{"compound": "monoclinic hafnium oxide", "system": "interstitial iridium (Irᵢ), M_tot = 1 μ_B at q = 0, M_tot = 0 μ_B at q = -1, metastable state at q = 0", "method": "DD-r2SCAN", "remark": "one charge is never the lowest (negative U); the host also self-traps holes; such values missed their lab check", "vertical emission energy if radiative (hole capture at charge -1) [eV]": 2.84, "vertical photoionization energy (hole release from charge 0) [eV]": 5.10}
{"compound": "wurtzite ZnO", "space_group": "P63mc", "system": "Li on Zn's site next to Si on Zn's site, charge +1", "method": "DFT-r2SCAN", "remark": "such values missed their lab check", "initial-state O 1s binding-energy shift from the perfect crystal (one atom 1.1 Å from the defect's centre) [eV]": 0.86, "initial-state O 1s binding-energy shift from the perfect crystal (one atom 2.0 Å from the defect's centre) [eV]": 1.25, "initial-state O 1s binding-energy shift from the perfect crystal (mean over 2 atoms 2.5 Å from the defect's centre) [eV]": -0.30, "initial-state O 1s binding-energy shift from the perfect crystal (mean over 2 atoms 2.9 Å from the defect's centre) [eV]": 1.34, "initial-state O 1s binding-energy shift from the perfect crystal (one atom 3.4 Å from the defect's centre) [eV]": -0.39}
{"compound": "TiN(100) (clean surface)", "system": "reaction OctSH → C8H17S* + H* (by S-H scission, on the surface's metal atoms; OctSH = 1-octanethiol), 1.78 nm² slab cell, gas phase at 10 Pa", "method": "transition-state theory on r2SCAN+rVV10", "remark": "this method missed its lab check on sticking probabilities; a structure isn't fully relaxed; crowded by its periodic images", "Arrhenius activation energy of the reaction from the adsorbed state (250 °C) [eV]": 0.53, "log10 of the prefactor of the reaction from the adsorbed state in s⁻¹ (250 °C)": 13.2, "log10 of the rate constant of the reaction from the adsorbed state in s⁻¹ (250 °C)": 8.1, "log10 of the reverse rate constant in s⁻¹ (250 °C)": 3.5, "log10 of the reaction probability per collision (250 °C)": 0.0}
{"compound": "near-interface V_O, monoclinic HfO₂(001) on amorphous SiO₂", "system": "6.2 Å into the amorphous SiO2 from interface 2, at a site bonded to 2 Si, Fermi level at the VBM of monoclinic HfO2, against O2 molecules", "method": "DFT-r2SCAN", "remark": "one site in one model; includes a wider rearrangement of the stack; not converged with the cell's size; not checked against measurements", "formation energy (charge +2) [eV]": 1.84}
{"compound": "clean (0001)-oriented α-Al₂O₃ slab", "system": "reaction Al* + 3 HCl(g) + 2 PMe3(g) → Al vacancy holding 3 H + AlCl3(PMe3)2(g) at a top Al atom (originally bonded to 3 O), lateral cell area of 1.37 nm²", "method": "r2SCAN+rVV10", "remark": "not checked against measurements", "overall reaction energy per atom removed [eV]": -3.90}
{"compound": "β-Si3N4(0001) with 6.0 OH and 6.0 NH per nm²", "system": "bis(tert-butylimido)bis(dimethylamido)molybdenum adsorbed, 1.50 nm² cell, gas at 10 Pa", "method": "transition-state theory on rev-vdW-DF2//r2SCAN+rVV10", "remark": "not checked against measurements; the slab has a lower form", "log10 of the equilibrium fractional coverage by the intact molecule, ignoring reactions (250 °C)": -7.5}
{"compound": "rutile tin dioxide", "system": "interstitial molybdenum (Moᵢ)", "method": "r2SCAN with HSE06 band edges", "remark": "a lower state may be missing; less sure for a partly filled d or f shell; an unsure finite-size correction; a charge may not be stable; the host's gap may be too narrow; the guest may have taken a host atom's site", "transition level above valence band (+5/+4) [eV]": 1.35, "transition level below conduction band (+5/+4) [eV]": 1.50, "transition level above valence band (+4/+3) [eV]": 1.41, "transition level below conduction band (+4/+3) [eV]": 1.45}
{"compound": "the reaction Al(CH3)2F* → Al(CH3)2* + F* on W(110)", "method": "rev-vdW-DF2", "remark": "this method missed its lab check; a bond is so stretched that an adsorbate may be little more than its pieces", "activation barrier from the adsorbed reactant [eV]": 0.72}
{"compound": "dissociative electron ionisation of isolated Ir(NO) (products: Ir⁺, NO, 2 e⁻)", "method": "PBE0-D3(BJ)//ωB97X-D3(BJ)", "remark": "not checked against measurements; includes a large, rough spin-orbit shift; a ground state's spin is unsure", "thermochemical threshold energy at 0 K [eV]": 11.52}
{"compound": "3C-silicon carbide", "space_group": "F4̄3m", "system": "substitutional chlorine impurity at the carbon site (Cl_C), ground-state structure at each charge state q", "method": "DFT-HSE06", "remark": "not checked against measurements", "relaxation volume (charge +2, Fermi level at the valence band top) [Å³]": 10.5, "relaxation volume (charge +2, Fermi level at the conduction band bottom) [Å³]": 9.7, "slope of the formation energy with tensile biaxial strain in the (001) plane (charge +2, Fermi level at the valence band top) [meV/%]": -202, "slope of the formation energy with tensile strain under uniaxial stress along [110] (charge +2, Fermi level at the valence band top) [meV/%]": -107}
{"compound": "atomic H adsorbed on Rh(111) precovered with 7.9 H per nm²", "system": "1.01 nm² cell", "method": "optB88-vdW//rev-vdW-DF2", "remark": "the same calculation in rev-vdW-DF2 missed its lab check on clean surfaces", "formation energy (against H2(g)) [eV]": -0.39, "change in adsorption energy from the clean surface (positive if weaker) [eV]": 0.06}
{"compound": "amorphous SiO₂ with 4.1 OH/nm²", "system": "reaction O-[C5H15N2Si]* + Hf(NMe2)4 → O-Hf(NMe2)3* + [C5H15N2Si]NMe2 (Hf(NMe2)4 = tetrakis(dimethylamido)hafnium) at a full inhibitor layer of tris(dimethylamino)(methyl)silane (bound by SiMe(NMe2)3 + H* → SiC5H15N2* + C2H7N; 1.4 per nm²), 1.45 nm² slab cell, gas phase at 10 Pa", "method": "transition-state theory on r2SCAN+rVV10", "remark": "not checked against measurements; from a constrained structure, not a true saddle; one patch of a glass that a learned potential made; the separated products may be too high; the slab has a lower form; the true top may be higher; with estimated vibrations", "log10 of the net rate per site in s⁻¹, ignoring competing reactions (150 °C)": -13.5, "log10 of the net rate per site in s⁻¹, ignoring competing reactions (250 °C)": -12.0, "log10 of the net rate per site in s⁻¹, ignoring competing reactions (350 °C)": -11.0}
{"compound": "5-layer stack of BN in Ab Bc Ca Ab Ca stacking", "system": "anion positions in capital letters, lowest atomic plane first", "method": "rev-vdW-DF2", "remark": "not checked against measurements", "spacing between the facing atomic planes of layers 1 and 2 (from the bottom) [Å]": 3.272, "spacing between the facing atomic planes of layers 2 and 3 (from the bottom) [Å]": 3.261, "spacing between the facing atomic planes of layers 3 and 4 (from the bottom) [Å]": 3.261, "spacing between the facing atomic planes of layers 4 and 5 (from the bottom) [Å]": 3.272}
{"compound": "polar orthorhombic (Pca21) Hf0.5Zr0.5O2 with Ce on 6.25% of the cation sites", "system": "(111) film at +1% biaxial strain, one quasi-random Hf15Zr15Ce2O64 cell, single domain, axis 1 the long one and 3 along the polarization as counted from fluorite", "method": "DFT (LDA)", "remark": "not checked against measurements", "piezoelectric constant e33 [C/m²]": -1.52, "piezoelectric constant e31 [C/m²]": -1.36, "piezoelectric constant e32 [C/m²]": -1.51, "piezoelectric constant e15 [C/m²]": -0.16, "piezoelectric constant e24 [C/m²]": 0.76}
{"compound": "bare (001) surface of C54-TiSi₂", "system": "O atom (bonded to H, and to Ti of the surface) of intact adsorbed OH, adsorption density 0.64 nm⁻²", "method": "PBEsol ΔSCF on r2SCAN+rVV10 geometries", "remark": "its lab check passed, but had no case like this; the thin slab distorts; the surface is metastable, as it has a lower form", "core-level O 1s binding energy (from the Fermi level, calibrated to one measured line) [eV]": 531.03}
{"compound": "amorphous indium-gallium oxide (3:1 In:Ga)", "system": "O atom (bonded to 4 In at 2.12 to 2.26 Å), melt-quench model no. 1, without defects", "method": "HSE06 on r2SCAN geometries", "remark": "such values missed their lab check; a learned potential made the glass", "quadrupole coupling C_Q of ¹⁷O [MHz]": 1.02}
{"compound": "gas-phase reaction HiPr-amd → CH3CH(CH3)NHC(CH3)NH + CH3CHCH2", "system": "HiPr-amd: N,N'-diisopropylacetamidine", "method": "ωB97M-V//PBE0-D3(BJ) in PySCF", "remark": "not checked against measurements", "reaction enthalpy at 298 K [kJ/mol]": 73.6}
{"compound": "manganese-doped Hf₀.₅Zr₀.₅O₂, antipolar orthorhombic phase (Pbca), 6.25% of cation sites doped, 3.12% of oxygen sites vacant as compensation", "system": "fully relaxed, single Hf₁₅Zr₁₅Mn₂O₆₂ SQS", "method": "r2SCAN+rVV10", "mean Bader charge of Mn [e]": 1.51, "mean Bader charge of Hf [e]": 2.72, "mean Bader charge of Zr [e]": 2.69, "mean Bader charge of O [e]": -1.36}
{"compound": "subsurface interstitial B under the Al-terminated Al3Ta(110) surface", "system": "1.4 B atoms/nm², most stable site 2.15 to 5 Å deep", "method": "rev-vdW-DF2", "remark": "this method missed its lab check on pure metals", "absorption energy (B taken from gaseous BH3 minus 3/2 H2, negative if exothermic) [eV]": 0.18, "energy relative to B on the surface [eV]": -0.40}
{"compound": "the gas-phase dissociative electron attachment e⁻ + GaCl2(dmp) → GaCl(dmp) + Cl⁻", "system": "dmp: 3-dimethylaminopropyl", "method": "ωB97M-V//ωB97X-D3(BJ)", "remark": "not checked against measurements", "thermochemical threshold energy at 0 K [eV]": 1.11}
{"compound": "Y-O scission intermediate (Y₂O₃ model cluster: YF₂(H₂O)-OY(OH)₂(H₂O), etchant: HCl, solvent: water)", "system": "3 further explicit waters, etchant at 1 mol/L, its parts already together, a path on which the metal first binds the new group; at this point: with the bond whole and a new group other than water on the metal", "method": "ωB97M-V/SMD//B3LYP-D4", "Y-O Wiberg bond order (bond to the leaving group)": 0.44, "intrinsic atomic orbital charge on the central Y [e]": 1.36, "intrinsic atomic orbital charge on the leaving O [e]": -0.84, "Y-Cl Wiberg bond order (new bond)": 0.61}
{"compound": "the gas-phase reaction Si(NMe2)(OMe)3 → Si(OMe)3 + NMe2", "method": "a collision-limit estimate on PBE0-D3(BJ)", "remark": "not checked against measurements", "log10 of an upper bound on the high-pressure rate constant in s⁻¹ (200 °C)": -24.8, "log10 of an upper bound on the high-pressure rate constant in s⁻¹ (300 °C)": -17.0, "log10 of an upper bound on the high-pressure rate constant in s⁻¹ (400 °C)": -11.6}
{"compound": "ruthenium aluminide", "space_group": "Pm3̄m", "system": "substitutional tungsten impurity at the ruthenium site (W_Ru), rich limits from the elemental reference phases or the onset of spontaneous vacancy formation, neglecting secondary compound phases", "method": "RPBE on r2SCAN geometries", "remark": "not checked against measurements", "solution energy (Ru-rich, W from bulk W) [eV]": 1.37, "solution energy (Al-rich, W from bulk W) [eV]": 0.10}
{"compound": "NiScSn", "space_group": "Pnma", "system": "r2SCAN-relaxed structure, b < a < c", "method": "DFT-HSE06", "mean Fermi velocity [×10⁵ m/s]": 6.04}
{"compound": "aqueous conversion of [CoF5(H2O)]²⁻ (octahedral, singlet) to [CoF5]²⁻ (trigonal bipyramidal, quintet)", "system": "reaction balanced with liquid water", "method": "r2SCAN-D4/SMD//B3LYP-D4 with no outer waters", "remark": "not checked against measurements; a species may have a lower form", "standard Gibbs energy change at 25 °C [kJ/mol]": -24.2}
{"compound": "organosilicate glass (SiCOH) with two methyl groups to three Si (modelled as Si27C18O45H54)", "system": "reaction Si-O + H2S → Si-SH + H-O of one molecule with one Si-O bond, at one 1.64 Å bond picked for a low product, with the attacked Si bonded to 3 O and 1 C, and the leaving O to 2 Si at an angle of 134° to the bond", "method": "r2SCAN+rVV10", "remark": "barely checked against measurements; the glass is a bond-switching model; probably about 0.2 eV too low, to judge by coupled cluster on molecules; includes a lasting rearrangement of the glass", "transition-state energy (relative to the free gas and the empty glass) [eV]": 1.87}
{"compound": "Al₆Re", "space_group": "Cmcm", "system": "V_Al-V_Re divacancy", "method": "DFT-PBEsol", "remark": "the same calculation in r2SCAN missed its lab check on diffusion in compounds; a lower path may exist; may depend on the cell's size", "migration barrier (along a) [eV]": 3.56, "activation energy of diffusion, formation plus migration (along a, stoichiometric crystal at 300 °C) [eV]": 5.50, "migration barrier counted from the lowest metastable state on its path (along a) [eV]": 2.95, "migration barrier (along b) [eV]": 3.56, "activation energy of diffusion, formation plus migration (along b, stoichiometric crystal at 300 °C) [eV]": 5.50, "migration barrier counted from the lowest metastable state on its path (along b) [eV]": 2.95}
{"compound": "addition channel of the gas-phase MoO₂Cl₂ + NH₃ reaction leading to Mo(NH₂O)(OH)Cl₂", "method": "ωB97M-V//ωB97X-D3(BJ)", "remark": "not checked against measurements", "reaction enthalpy at 298 K [kJ/mol]": 163.0, "Gibbs energy of reaction at 100 °C and 1 bar [kJ/mol]": 210.8, "Gibbs energy of reaction at 200 °C and 1 bar [kJ/mol]": 223.9, "Gibbs energy of reaction at 300 °C and 1 bar [kJ/mol]": 236.9, "Gibbs energy of reaction at 400 °C and 1 bar [kJ/mol]": 249.7}
{"compound": "gas-phase dissociation i-C3F7I⁺ → i-C3F7 + I⁺", "system": "parent molecule: heptafluoro-2-iodopropane", "method": "ωB97M-V//ωB97X-D3(BJ)", "remark": "not checked against measurements", "dissociation energy at 0 K [eV]": 2.22}
{"compound": "fluorinated rutile GeO2(110), with 5.6 terminal F and 5.6 bridging F per nm²", "system": "surface O atom (bonded to 3 Ge; 3.1 Å below the surface's top heavy atom; one of 6 alike)", "method": "r2SCAN ΔSCF on r2SCAN+rVV10 geometries", "remark": "its lab check passed, but had no case like this", "core-level O 1s binding energy (from the vacuum level, calibrated to one measured line) [eV]": 539.74, "core-level O 1s binding-energy shift (relative to the substrate's own line) [eV]": 0.43, "initial-state part of the O 1s shift (relative to the substrate's own line) [eV]": 0.24, "final-state (screening) part of the O 1s shift (relative to the substrate's own line) [eV]": 0.19}
{"compound": "gas-phase reaction Hf(NH2)(OMe)3 → Hf(NH2)(OMe)2 + OMe", "method": "a collision-limit estimate on r2SCAN-D4//PBE0-D3(BJ)", "remark": "not checked against measurements", "log10 of an upper bound on the high-pressure rate constant in s⁻¹ (200 °C)": -32.0, "log10 of an upper bound on the high-pressure rate constant in s⁻¹ (300 °C)": -23.1, "log10 of an upper bound on the high-pressure rate constant in s⁻¹ (400 °C)": -16.8}
{"compound": "SiF₂Cl⁻ formation by gas-phase elimination of atomic Cl from SiF₂Cl₂⁻", "method": "ωB97M-V//ωB97X-D3(BJ)", "remark": "not checked against measurements", "dissociation energy at 0 K [eV]": 2.68}